Computed values

LAK predicts that a neutral C self-interstitial (Cᵢ) in TiNbAlC [P3̄m1, #164] (32-atom cell) has a density of states within about 0.4 eV of the Fermi level of 0.345 states/eV per atom.